Simulation summary

Q: What does DFT-r2SCAN give for Au4Al3 in I4/mmm?
A: The E_form is -0.4 eV/atom.

Q: What does SCAN give for SnSi3CGe3 in Pmm2?
A: The E_form is 0.2 eV/atom.